First-principles data

ZrPtAu (space group #63), interstitial O | DFT-r2SCAN | binding energy of one added O atom: 1.02 eV | volume that one added O atom takes up: 12.2 Å³ | change of the cell's net moment with one O atom added: 0.00 μB
BaLa<sub>2</sub>ZnO<sub>5</sub> (space group #140), O self-interstitial | DFT-r2SCAN | binding energy of one added O atom: -0.69 eV | volume that one added O atom takes up: 9.6 Å³ | change of the cell's net moment with one O atom added: 0.00 μB
Hf<sub>5</sub>GaSn<sub>3</sub> (space group #193), interstitial O | DFT-r2SCAN | binding energy of one added O atom: 2.79 eV | volume that one added O atom takes up: 12.3 Å³ | change of the cell's net moment with one O atom added: 0.00 μB
Nb<sub>5</sub>GaSn<sub>3</sub> (space group #193), interstitial O | DFT-r2SCAN | binding energy of one added O atom: 1.50 eV | volume that one added O atom takes up: 12.3 Å³ | change of the cell's net moment with one O atom added: 0.00 μB
ZrIrSn (space group #190), interstitial O | DFT-r2SCAN | binding energy of one added O atom: 2.78 eV | volume that one added O atom takes up: 8.5 Å³ | change of the cell's net moment with one O atom added: 0.00 μB
Ba2CuHgO4 (space group P4/mmm), interstitial O | DFT-r2SCAN | binding energy of one added O atom: -0.73 eV | volume that one added O atom takes up: -12.6 Å³ | change of the cell's net moment with one O atom added: 0.00 μB | size of the change of volume on adding one O atom: 12.6 Å³
NaBa<sub>2</sub>VO<sub>5</sub> (space group #9), O self-interstitial | DFT-r2SCAN | binding energy of one added O atom: 0.66 eV | volume that one added O atom takes up: 3.3 Å³ | change of the cell's net moment with one O atom added: 0.00 μB
ZrIrGe (space group #62), interstitial O | DFT-r2SCAN | binding energy of one added O atom: 1.72 eV | volume that one added O atom takes up: 7.1 Å³ | change of the cell's net moment with one O atom added: 0.00 μB